According to MEAM (force field), 4H-SiC in P63mc has an energy relative to the R3m structure of 2.59 meV/atom.